| compound | symmetry | method | remark | ω$_{max}$(Γ) [cm-1] |
|---|---|---|---|---|
| chalcopyrite MgSnP$_2$ | - | PET-OMAD-S (machine-learned potential) | without LO-TO splitting | 357 |
| ZrSiC$_2$ | P3m1, trigonal | PET-OMat-S+D3(BJ) (machine-learned potential) | without LO-TO splitting | 781 |